[r²SCAN+U] CdFe₂O(PO₄)₂ in Pnma: net spin moment = 0.00 μB/atom
[r²SCAN+rVV10] Cu2HgSiSeS3 in Pmn21: net spin moment = 0.00 μB/atom
[r²SCAN+rVV10] Nb3Te2 in I4/mmm: exfoliation energy = 29.2 meV/Å², non-dispersion part of the exfoliation energy = 7.39 meV/Å²
[the study of a defect (r²SCAN, along one configuration coordinate)] hafnium carbodiimide in Pbcn, Mn_Hf defect: FWHM of the defect emission band at room temperature = 0.55 eV, Huang-Rhys factor of the defect = 10.7
[HSE06] CaLa₂HfO₆ in R-3: net spin moment = 0.00 μB/atom
[r²SCAN] Y3Ir7B2 in R-3m: B0 = 226 GPa
[r²SCAN] YRuIn5 in P4/mmm: D_calc = 7.92 g/cc, signed distance to the hull of all other phases (positive above) = 1 meV per atom, atomization energy per atom = 3.60 eV atom⁻¹, DOS at the Fermi level = 0.38 per eV per atom
[DD-r²SCANH with spin-orbit coupling] Mg₂In₂Se₅ in P-3m1: excess of the smallest direct bandgap over the fundamental bandgap at the DD-r2SCANH level = 0.00 eV
[r²SCAN] Cu19Sn16 in P1, (01-1) surface: non-dissociative CO₂ adsorption energy with the r2SCAN functional = -0.07 eV
[HSE06+D3] bismuth disulfide in C2/m: ΔHf = -0.36 eV atom⁻¹
[r²SCAN] Bi15PdV16O64 in Imm2 (remark: the magnetic order is undecided): largest atomic magnetic moment = 0.54 Bohr magnetons, net magnetization = 0.01 T
[r²SCAN+rVV10] Cs₈K₈Pb₁₅TcCl₄₈ in P1 (remark: the magnetic order is undecided): largest atomic magnetic moment = 3.77 Bohr magnetons, net magnetization = 0.02 T, lowest energy among non-FM spin configurations, referenced to FM = 0.0 meV per magnetic atom
[r²SCAN+rVV10] ScTi₅N₆ in C2/m: mean atomic volume = 9.7 A^3/atom
[r²SCAN+rVV10] Ti2Sn3O10 in P-421m: mean atomic volume = 11.3 A^3/atom
[r²SCAN] dolomite-type barium titanium borate(10-14) in R-3, on: cation (remark: with the H2O split): Ead of H₂O on a metal(loid) cation = -0.86 eV
[r²SCAN] GdAgSe₂(0001) in R-3m (remark: may be polar): E_surf = 0.84 J m⁻²